First-principles data

- Ga4Se3S (#186): r2SCAN+rVV10 modulus of rigidity (G) 20 GPa, elastic modulus 51 GPa
- Sc6Ni2Cd (#71): r2SCAN meta-GGA modulus of rigidity (G) 24 GPa, elastic modulus 64 GPa